Computed values

- Sc5NO5 (C2/m), (100) surface, 9.4 Å film: r2SCAN mean distance to the nearest neighbour 2.096 Å, distance between the film's outermost nuclei 7.895 Å, shortest distance between two atoms 2.005 Å
- Cs2AgAuTe2 (P-6m2), (11-20) surface, 4.7 Å film: HSE06 calculated band gap 2.55 eV